Simulation summary

- monoclinic ordered Sn0.5Si0.1Ge0.4 in Cm: GFN1-xTB (tight binding) formation energy referenced to the Cm phases of SnGe and SnSi -27.54 meV per atom